crystal, case, theory, remark, energy of mixing from Bi2Te3 and Bi2S3 as such sheets [meV/atom]
ordered Bi₂Te₀.₅S₂.₅, nanosheet, DFT (LDA), doubtful: it includes the strain energy of another functional's geometry, 49.64